When the reaction [C4H10Si]H* + MoCl5 → [C4H10Si]MoCl4* + HCl at a full inhibitor layer of butylsilane (bound by SiH3(nBu) → SiC4H11* + ½ H2; 5.6 per nm²), less one molecule per cell, on clean (100) surface of TiN (10 Pa gas pressure, 1.78 nm² cell) is calculated with transition-state theory on r2SCAN+rVV10 (remark: not checked against measurements; a lower path may exist; from a constrained structure, not a true saddle; other bonds change too; the true top may be higher; with estimated vibrations), the base-10 logarithm of the reactive sticking coefficient, 400 °C is -21.5.
We ran transition-state theory on rev-vdW-DF2//r2SCAN+rVV10 on the reaction Hf(NMe2)4 → C8H23HfN4* + H* (by C-H scission; Hf(NMe2)4 = tetrakis(dimethylamido)hafnium) at a full inhibitor layer of (dimethylamino)dimethyl(octyl)silane (bound by SiMe2(nOct)(NMe2) → SiC11H26N* + CH3*; 1.3 per nm²) on W(110) (clean surface) (10 Pa gas pressure, 1.48 nm² cell) (remark: not checked against measurements; with estimated vibrations) and found that its base-10 logarithm of the reactive sticking coefficient, 250 °C is -13.6.